DFT results

Formula, Space group, Case, Functional, Electronic DOS in a window of about ±0.4 eV centered on the Fermi energy [states/eV per atom]
TaNb₂Ni₂Al₇, "Cm, no. 8", at 4 GPa, SCAN, 0.562